* SrPtIn2 (space group Cmcm): DFT (PBEsol) (remark: doubtful: it includes the strain energy of another functional's geometry) formation enthalpy -0.70 eV per atom
* RbNa3O12 (space group I-42m): SevenNet-l3i5 (machine-learned potential) frequency of the highest optical mode at Γ in the computed cell 1042 cm-1, enthalpy of mixing ΔH_mix from the I4/mcm end members NaO3 and RbO3 9.063 meV atom⁻¹
* PdTaNbS6 (space group Cm), isolated sheet, 2 layers: PBE+D3(BJ) mean density of states in a window of roughly ±0.2 eV centred on E_F 0.164 states/eV per atom
* GaAlAsSb (space group P3m1), (11-20) facet, 4.2 Å film: DFT (r2SCAN) ionization potential 5.64 eV
* SnPbGe2 (space group Pmm2), In on the Sn site, 25% In: DFT (r2SCAN) mean density of states in a window of roughly ±0.4 eV centred on E_F 0.201 states/eV per atom
* WTiO4 (space group Cmmm), (010) facet, 3.4 Å film: DFT (r2SCAN) mean density of states in a window of roughly ±0.2 eV centred on E_F 0.635 states/eV per atom
* Sb3GaSe4Te2, isolated sheet: r2SCAN+D3(BJ) (remark: doubtful) electron affinity χ 4.59 eV
* cubic lead fluoride, (111) facet, 6.8 Å film: MACE-MPA-0 (machine-learned potential) surface energy γ 0.19 J/m²
* Nb2CN (space group R-3m), (10-10) facet, 3.6 Å film: SevenNet-0 (machine-learned potential) surface energy γ 1.77 J/m²
* SnSi5 (space group Fmm2), neutral missing Sn atom (site 1 of 2), 36-atom cell: DFT (LDA) net magnetic moment of the simulation cell (spin only) 0.000 μ_B, largest atomic spin magnetic moment 0.000 μ_B
* CoNiGeSi (space group P21): DFT (LDA) mean density of states in a window of roughly ±0.2 eV centred on E_F 0.477 states/eV per atom
* Sc2InAl2N5 (space group R-3m): DFT (PBE) unit-cell edge length a 3.104 Å, c 38.10 Å
* PtNiSi2, film with its surfaces parallel to the (110) planes, about 9 Å thick, with Co for the outermost Ni: DFT (PBE) vacuum work function 4.83 eV
* lutetium nitride (space group I4/mmm), Hf on the Lu site, under -0.8% of biaxial strain in the (001) plane, 6.25% Hf: WC mean density of states in a window of roughly ±0.4 eV centred on E_F 0.064 states/eV per atom
* MgGePb2N4 (space group I-4), Li substituting for Ge, 1 in 4: DFT (PBEsol) unit-cell edge length a 5.011 Å, c 9.597 Å, ⟨d⟩ from the doped site to its 4 NNs 2.076 Å, atomic volume change ΔΩ/Ω_0 -0.943 %
* In2GaAl3Sb2As4 (space group Cm): PET-OMat-S (machine-learned potential) G_H 30.13 GPa, Young's modulus E in the Hill approximation 75.97 GPa, frequency of the highest optical mode at Γ in the computed cell 336.0 cm-1, enthalpy of mixing ΔH_mix from the Cm end members In2GaAl3Sb6 and In2GaAl3As6 8.492 meV atom⁻¹, ν_VRH 0.261, Vickers hardness predicted by an empirical model 4.550 GPa